Calculated properties

Crystal & Space group & Case & Theory & Remark & Result \\
\hline
gaseous CH2CHNH2 & - & 10 Pa in 100 Pa of N2 & unimolecular rate theory on ωB97M-V//PBE0-D3(BJ) & this method missed its lab check on main-group rates; faster routes may be missing & log10 of an upper bound on the total one-step unimolecular decomposition rate in s⁻¹ (100 °C) -35.7; log10 of an upper bound on the total one-step unimolecular decomposition rate in s⁻¹ (200 °C) -24.7; log10 of an upper bound on the total one-step unimolecular decomposition rate in s⁻¹ (300 °C) -17.5; log10 of an upper bound on the total one-step unimolecular decomposition rate in s⁻¹ (400 °C) -12.5 \\
β-Si3N4(0001) with 6.0 NH2 and 6.0 NH per nm² & - & band of the antisymmetric N-H stretch of hydrogen-bonded NH2 bonded to Si (the lower in wavenumber of 2 such; 3 modes per cell) at the reacting site after the step N-MoF5* + N2H4 → N-MoF4(NHNH2)* + HF (earlier: MoF6 binds at N-H and loses F as HF; one surface proton had also moved), 1.5 nm² cell & PBEsol & not checked against measurements; the product may have lower forms & infrared intensity (per cell, field normal to the surface) 62 km/mol \\
titanium disilicide & No. 63 & titanium atoms randomly occupying silicon lattice sites, 3.0 per 100 lattice sites, or 5% of the Si sites & PBEsol & - & root-mean-square displacement of the atoms from their lattice sites 0.11 Å; largest principal strain against the perfect crystal at equal volume (in any cell, uncertain by up to 2 points) 1.3 % \\
the gas-phase dissociative ionization e⁻ + MoMeCl → MoCl⁺ + CH3 + 2 e⁻ & - & - & ωB97M-V//ωB97X-D3(BJ) & not checked against measurements & thermochemical threshold energy at 0 K 10.32 eV \\
decomposition of chemisorbed or physisorbed IrCl(CO) to surface-bound Ir(CO) and Cl on Al/Ir-terminated IrAl(110) & - & - & harmonic transition-state theory on rev-vdW-DF2 & this method missed its lab check on barriers & log10 of the forward rate constant in s⁻¹ (200 °C) 7.0; log10 of the forward rate constant in s⁻¹ (300 °C) 8.0; log10 of the forward rate constant in s⁻¹ (400 °C) 8.7; log10 of the backward rate constant in s⁻¹ (300 °C, per site at unit coverages) 10.8 \\
gas-phase reaction ZnMe(CH2tBu) → ZnMe + CH2tBu & - & - & ωB97M-V//PBE0-D3(BJ) & this method missed its lab check & bond dissociation enthalpy at 298 K 295.2 kJ/mol; Gibbs energy of reaction at 298 K and 1 bar 245 kJ/mol; Gibbs energy of reaction at 500 K and 1 bar 208 kJ/mol; Gibbs energy of reaction at 700 K and 1 bar 171 kJ/mol \\
α-cristobalite SiO2(101) surface with 4.9 Si-CH3 groups per nm² & - & C atom (bonded to 3 H and Al; one of 2 alike) of intact adsorbed AlMe2Cl, coverage 0.61 per nm² & HSE06 ΔSCF on r²SCAN+rVV10 geometries & its lab check passed, but had no case like this & core-level C 1s binding energy (from the vacuum level of the adsorbate-free surface, calibrated to one measured line) 288.02 eV \\
a-HfO2 with a surface OH coverage of 6.7 per nm² & - & reaction O-H* + Hf(MeCp)2Me(OMe) → O-Hf(MeCp)2(OMe)* + CH4 (Hf(MeCp)2Me(OMe) = methoxo(methyl)bis(methylcyclopentadienyl)hafnium) at a full inhibitor layer of butylphosphonic acid (bound by BuPO3H2 + OH* → PC4H10O3* + H2O; 3.3 per nm²), less one molecule per cell,, 1.19 nm² cell, gas at 10 Pa & transition-state theory on ωB97M-V//r²SCAN+rVV10 & not checked against measurements; an unconfirmed saddle; one patch of a glass that a learned potential made; with estimated vibrations & Arrhenius activation energy of the reaction from the adsorbed state (250 °C) 0.94 eV; log10 of the rate constant of the reaction from the adsorbed state in s⁻¹ (250 °C) 2.3; log10 of the reaction probability per collision (250 °C) -4.5 \\
atomic F adsorbed on fluorinated bixbyite In2O3(111), with 3.4 bridging F per nm² & - & coverage 0.56 per nm² & RPBE-D3//r²SCAN+rVV10 & not checked against measurements; a self-trapped state could be lower; the gap nearly closes, so it's sensitive to the cell and method & adsorption energy (negative if bound) -2.13 eV; adsorption energy (against half a free F2 molecule) -1.15 eV \\
corundum-type gallium sesquioxide & - & point defect Fe_{i} & DD-RSH-CAM & a lower state may be missing; this method missed its lab check on levels & emission width at 300 K (hole capture at charge +2) 0.76 eV \\
CH(ads) → C(ads) + H(ads) over Si-terminated Mo5Si3 (110) & - & - & rev-vdW-DF2 & this method missed its lab check & activation barrier from the adsorbed reactant 1.54 eV \\
free-standing wz-GaN(0001) (bulk space group P6_3mc, thickness of 10 cation layers) & - & 2×2 cell, with 3 × (OH⁻ added on the positive face and H⁺ added on the negative face) per 35 Å² cell & r²SCAN+rVV10 & not checked against measurements & surface energy (mean of both faces, relative to the crystal and free H2O at 0 K) 0.33 J/m2; energy relative to the bulk wurtzite (P63mc) phase and free H2O at 0 K 36.5 meV per cation; energy change from the bare film (per pair of charges put on the faces, taking up H2O, negative if favorable) -4.727 eV \\
low-density a-InGaZnO4 model with ρ = 5.24 g·cm⁻³ & - & Zn atom (neighbours O at 1.92, 2.03 and 2.24 Å; H at 1.67 Å; nearest metal Zn at 2.88 Å; 1.67 Å from the defect) at an O vacancy holding one H (charge -1; as H on metal; the missing O was bonded to 2 In and 2 Zn; nearest metals In at 1.5 Å, In at 2.1 Å, Zn at 2.5 Å, Zn at 2.6 Å and Ga at 3.9 Å) & HSE06 ΔSCF on r²SCAN geometries & not checked against measurements; a learned potential made the glass; metals trap two of the electrons, and in HSE06 such forms are almost never as stable as charge +1; without the cell's charged background, about 0.2 eV higher per unit of positive charge & core-level Zn 2p binding-energy shift (relative to its element's mean in the defect-free film) 0.48 eV \\
two H at a single O vacancy site in amorphous In Zn oxide with In and Zn in the atomic ratio 1:5 & - & mean over sites & HSE06 + transition-state theory with r²SCAN prefactors & a learned potential made the glass; not checked against measurements; a larger cell would probably lower r2SCAN's barrier at most sites & log10 of the lowest-barrier hop's rate per second (charge 0, from two H on metals to one H on metal and a hydroxyl, at 100 °C) -0.9; log10 of the lowest-barrier hop's rate per second (charge 0, from two H on metals to one H on metal and a hydroxyl, at 250 °C) 3.1; log10 of the lowest-barrier hop's rate per second (charge 0, from two H on metals to one H on metal and a hydroxyl, at 400 °C) 5.5 \\
amorphous 5:1:3 indium-gallium-zinc oxide & - & Zn atom (bonded to 5 O at 1.91 to 2.24 Å), defect-free, quenched sample 2 & r²SCAN with semicore states & such values missed their lab check; a learned potential made the glass & quadrupole coupling C_Q of ⁶⁷Zn 19.9 MHz \\
a 4-atom Ru cluster on hydroxylated α-Al2O3(0001), with 15.3 bridging OH per nm² & - & unreacted with the surface & PBEsol & the same calculation in r2SCAN+rVV10 missed its lab check; its magnetic state differs between methods; the flat form isn't level & energy of the heaped or upright form less the flat-lying form -0.46 eV \\